Calculated properties

CdGa4Sb4S (R3m), temperature: 900, doping: 19 by r2SCAN => electron Fermi-surface complexity factor (carrier density 10¹⁹ cm⁻³, T = 900 K) 0.9, n-type PF_best/PF_worst at 900 K and the optimal doping for the best axis 1.6, Nv*K* for 10¹⁹ holes/cm³ at T = 900 K 0.6, p-type PF_best/PF_worst at 900 K and the optimal doping for the best axis 5.3, two-signed Seebeck coefficient at 900 K -61 μV K⁻¹